DFT results

compound	space group	case	functional	remark	result
CdPd3	Pm-3m	-	HSE06	-	density of states within about 0.4 eV of the Fermi energy 0.603 states/eV per atom
Ni2Co2Ir4Al5Sc3	Pm	-	r²SCAN	-	density of states within about 0.4 eV of the Fermi energy 0.293 states/eV per atom; near-E_F spin polarization 38.99 %; maximum spin magnetic moment on a single atom 1.310 Bohr magnetons
Ru2BiLaO6	R3	lead at the bismuth position (Pb(Bi)), 1 of 4 replaced	PBEsol	doubtful: the average over energy may be far from the value at the Fermi level itself, and can even change the other way	density of states within about 0.4 eV of the Fermi energy 0.722 states/eV per atom
La2Pt3AuAl4	P-4m2	neutral La interstitial, 40-atom cell	LDA	-	density of states within about 0.4 eV of the Fermi energy 0.563 states/eV per atom
Ni7Pd	Fm-3m	gold at the palladium position (Au(Pd)), 1 of 4 replaced	optPBE-vdW	-	density of states within about 0.4 eV of the Fermi energy 1.519 states/eV per atom; maximum spin magnetic moment on a single atom 0.672 Bohr magnetons
AlNb2C MAX phase	-	-	r2SCAN+D3(BJ)-ATM+SOC	-	density of states within about 0.4 eV of the Fermi energy 0.346 states/eV per atom
NiAl2	I4/mmm	In substituting for Al (10-fold site), 1 in 20	BEEF-vdW	-	density of states within about 0.4 eV of the Fermi energy 0.387 states/eV per atom
Y2SiSe	P4/mmm	neutral silicon-site vacancy (V(Si)), 32-site supercell	PBEsol	-	density of states within about 0.4 eV of the Fermi energy 0.344 states/eV per atom
Mo3TaSe8	Pm	iron at the molybdenum position (Fe(Mo)) (site 3 of 3), 1 of 6 replaced	PBEsol	-	density of states within about 0.4 eV of the Fermi energy 0.186 states/eV per atom
PbAgNa2Cl6	R3	sulfur at the chlorine position (S(Cl)) (site 2 of 2), 1 of 24 replaced	r²SCAN	-	density of states within about 0.4 eV of the Fermi energy 0.275 states/eV per atom
SnWTe4	P1	-	optB88-vdW	-	density of states within about 0.4 eV of the Fermi energy 0.600 states/eV per atom
Au3Ba2Si	Pmm2	neutral interstitial oxygen atom (O(i)), 24-site supercell	r2SCAN+rVV10	-	density of states within about 0.4 eV of the Fermi energy 0.380 states/eV per atom
ZrS (zirconium monosulfide)	P4/nmm	lead at the zirconium position (Pb(Zr)), 1 of 16 replaced	PBEsol	-	density of states within about 0.4 eV of the Fermi energy 0.564 states/eV per atom
Sn4AuNi2	R-3m	zinc at the gold position (Zn(Au)), 1 of 4 replaced	r²SCAN	-	density of states within about 0.4 eV of the Fermi energy 0.364 states/eV per atom
Cu7SrO12	Im-3	-	LDA	-	density of states within about 0.4 eV of the Fermi energy 0.680 states/eV per atom
Zn2Ca3Sr	P4mm	-	OFR2	-	density of states within about 0.4 eV of the Fermi energy 0.824 states/eV per atom
MgAu14Al	P4/mmm	Pt substituting for Au (site 4 of 5), 1 in 28	r²SCAN	-	density of states within about 0.4 eV of the Fermi energy 0.312 states/eV per atom
IrSr2Ge	R3m	-	LDA	-	density of states within about 0.4 eV of the Fermi energy 0.816 states/eV per atom
TaWS2Se2	-	neutral S vacancy (next to 2 Ta and 1 W) in a sheet, 36-atom cell	LDA	doubtful: the average over energy may be far from the value at the Fermi level itself, and can even change the other way	density of states within about 0.4 eV of the Fermi energy 0.408 states/eV per atom
La2Pt4CuSi3	C222	Zn substituting for Pt (site 1 of 3), 1 in 12	BEEF-vdW	-	density of states within about 0.4 eV of the Fermi energy 0.492 states/eV per atom
inverse Heusler CoFe2Ge	-	palladium at the cobalt position (Pd(Co)), 1 of 8 replaced	rVV10	-	density of states within about 0.4 eV of the Fermi energy 0.633 states/eV per atom; near-E_F spin polarization -9.10 %; net magnetic moment of the simulation cell (spin only) 40.59 Bohr magnetons; maximum spin magnetic moment on a single atom 2.618 Bohr magnetons
Cu2VZrGe4	P4mm	-	PBEsol	-	density of states within about 0.4 eV of the Fermi energy 0.352 states/eV per atom
Al3NiPt2Hf3	P31m	neutral nickel-on-platinum antisite (Ni(Pt)), 27-site supercell	HISS	-	density of states within about 0.4 eV of the Fermi energy 0.218 states/eV per atom
BiGa5Sr5	P-6m2	lead at the bismuth position (Pb(Bi)), 1 of 4 replaced	r2SCAN+SOC	-	density of states within about 0.4 eV of the Fermi energy 0.248 states/eV per atom
Pd4CaSr2Sb3	C222	indium at the palladium position (In(Pd)) (site 2 of 3), 1 of 12 replaced	vdW-DF2	-	density of states within about 0.4 eV of the Fermi energy 0.419 states/eV per atom
Ru2TaTi3	P4/mmm	zirconium at the tantalum position (Zr(Ta)), 1 of 4 replaced	r2SCAN+SOC	-	density of states within about 0.4 eV of the Fermi energy 0.614 states/eV per atom
TlRuTeO6	P312	neutral interstitial lithium atom (Li(i)), 27-site supercell	r²SCAN	-	density of states within about 0.4 eV of the Fermi energy 0.276 states/eV per atom; near-E_F spin polarization -22.50 %; net magnetic moment of the simulation cell (spin only) 4.126 Bohr magnetons; maximum spin magnetic moment on a single atom 1.229 Bohr magnetons
PdRh2Si2	P4/mbm	-	PBEsol	-	density of states within about 0.4 eV of the Fermi energy 0.379 states/eV per atom
Cu2MgCa2	P-3m1	neutral interstitial nitrogen atom (N(i)), 30-site supercell	HSE06	-	density of states within about 0.4 eV of the Fermi energy 0.468 states/eV per atom
Ga2Cu4ZrSc	P-6m2	neutral copper-site vacancy (V(Cu)) (next to 4 Cu, 3 Ga, 3 Sc and 1 Zr), 32-site supercell	SOGGA	-	density of states within about 0.4 eV of the Fermi energy 0.498 states/eV per atom
CoIrFe4Si2	P-4m2	aluminum at the silicon position (Al(Si)), 1 of 8 replaced	HSE06	-	density of states within about 0.4 eV of the Fermi energy 0.240 states/eV per atom; near-E_F spin polarization 17.29 %; net magnetic moment of the simulation cell (spin only) 47.01 Bohr magnetons; maximum spin magnetic moment on a single atom 3.166 Bohr magnetons
RaAs3	C2/m	rubidium at the radium position (Rb(Ra)), 1 of 8 replaced	r²SCAN	-	density of states within about 0.4 eV of the Fermi energy 0.123 states/eV per atom